DFT results

At the r2SCAN+rVV10 level, KSScSe (space group P2/m, no. 10) shows a Fröhlich coupling α of the holes of 1.62, a binding of the holes' large polaron of 59.8 meV, a mean energy of the longitudinal polar phonons of 37 meV and a static permittivity behind the polarons of 13.4.